Computed values

We ran r²SCAN on a Ru_i center in 4H-silicon carbide (space group P6_3mc) (net spin 1 μB at charge -1 and 0 μB at charge -2) (remark: such values missed their lab check) and found that its Franck–Condon energy EFC in final charge state -1, from the ground-state geometry of initial charge state -2 is 0.50 eV, its Huang–Rhys factor for lattice relaxation after the charge-state change -2 → -1, evaluated in charge state -1 is 17, its effective phonon energy at charge -1, -1/-2 configuration coordinate is 26 meV, its Franck–Condon energy EFC in final charge state -2, from the ground-state geometry of initial charge state -1 is 0.53 eV, its Huang–Rhys factor for lattice relaxation after the charge-state change -1 → -2, evaluated in charge state -2 is 14 and its effective phonon energy at charge -2, -1/-2 configuration coordinate is 34 meV.
When a Cu_Al center in alpha-alumina (net spin 1 μB at charge -1 and 0 μB at charge -2) is calculated with DD-r2SCAN (remark: such values missed their lab check), the Franck–Condon energy EFC in final charge state -1, from the ground-state geometry of initial charge state -2 is 1.65 eV, the Huang–Rhys factor for lattice relaxation after the charge-state change -2 → -1, evaluated in charge state -1 is 41, the effective phonon energy at charge -1, -1/-2 configuration coordinate is 34 meV, the Franck–Condon energy EFC in final charge state -2, from the ground-state geometry of initial charge state -1 is 1.59 eV, the Huang–Rhys factor for lattice relaxation after the charge-state change -1 → -2, evaluated in charge state -2 is 49 and the effective phonon energy at charge -2, -1/-2 configuration coordinate is 26 meV.
We ran HSE on a Ti_Zr center in monoclinic zirconia (space group P2_1/c) (net spin 0 μB at charge 0 and 1 μB at charge -1) (remark: such values missed their lab check) and found that its Franck–Condon energy EFC in final charge state 0, from the ground-state geometry of initial charge state -1 is 1.01 eV, its Huang–Rhys factor for lattice relaxation after the charge-state change -1 → 0, evaluated in charge state 0 is 17, its effective phonon energy at charge 0, 0/-1 configuration coordinate is 54 meV, its Franck–Condon energy EFC in final charge state -1, from the ground-state geometry of initial charge state 0 is 1.06 eV, its Huang–Rhys factor for lattice relaxation after the charge-state change 0 → -1, evaluated in charge state -1 is 19 and its effective phonon energy at charge -1, 0/-1 configuration coordinate is 51 meV.
We ran r²SCAN on the Au_Si–Si_i complex in diamond cubic silicon (space group Fd-3m) (net spin 1 μB at charge 0 and 0 μB at charge -1, in a metastable form at charge 0) (remark: it has rearranged away from the named sites; one charge is never the lowest (negative U); from an extrapolated curve; such values missed their lab check) and found that its Franck–Condon energy EFC in final charge state 0, from the ground-state geometry of initial charge state -1 is 0.27 eV.
We ran r²SCAN on the N_O–Ta_Hf complex in monoclinic hafnium oxide (on the O site with 3 Hf neighbours at a mean 2.08 Å, net spin 1 μB at charge +3 and 0 μB at charge +2, in a metastable form at charge +2) (remark: one charge is never the lowest (negative U); the pair isn't bound at some charges; such values missed their lab check) and found that its Franck–Condon energy EFC in final charge state +3, from the ground-state geometry of initial charge state +2 is 1.17 eV, its Huang–Rhys factor for lattice relaxation after the charge-state change +2 → +3, evaluated in charge state +3 is 32, its effective phonon energy at charge +3, +3/+2 configuration coordinate is 32 meV, its Franck–Condon energy EFC in final charge state +2, from the ground-state geometry of initial charge state +3 is 1.21 eV, its Huang–Rhys factor for lattice relaxation after the charge-state change +3 → +2, evaluated in charge state +2 is 33 and its effective phonon energy at charge +2, +3/+2 configuration coordinate is 31 meV.
When a C_Al center in wurtzite aluminum nitride (space group P6_3mc) (net spin 1 μB at charge +2 and 0 μB at charge +1) is calculated with r²SCAN (remark: one charge would lose its carrier to a band; from an extrapolated curve; such values missed their lab check), the Franck–Condon energy EFC in final charge state +2, from the ground-state geometry of initial charge state +1 is 1.93 eV.